gallium(II) selenide (Pnnm, no. 58) by PBEsol (remark: without LO-TO splitting) => highest-frequency Γ mode without LO–TO splitting 293 cm-1; vs observed: GaSe (ε, P-6m2): highest zone-centre phonon 308 cm⁻¹ (298 K, A1' mode, Raman)
BeGaAlSe4 (I-4), +0.8% biaxial strain in the (001) plane by WC => volume 22.2 Å³/atom
Pb₅Sb₂OTe (P4/mmm, no. 123) by SevenNet-0 (machine-learned potential) => E_form -0.19 eV per atom
LaScPt2Zn (I-4m2), +3% biaxial strain in the (001) plane, other dimensions held by PET-OMAD-S (machine-learned potential) (remark: without LO-TO splitting) => highest-frequency Γ mode without LO–TO splitting 218 cm-1
Ti3PtS4Se2Te2 (P1), on the lattice of Sn3PtS4Se2Te2 by B3PW91 (remark: doubtful: a control may not isolate what it is meant to, or may not be quite as described) => calculated smallest valence-to-conduction band gap at the same k-point 1.613 eV
MoVTe₄ (P-6m2, no. 187), -4.5% uniaxial strain along [1-100], other dimensions held by r2SCAN+rVV10 => largest on-site spin moment 1.187 μ_B, strain energy per atom 20.02 meV atom⁻¹, uniaxial stress (tension positive) -5.721 GPa
Ag₂ZnPbSe₄ (I-4, no. 82) by HSE06 => E_form -0.37 eV per atom
HfPtGe (Pnma, no. 62) by r2SCAN => E_form -0.96 eV per atom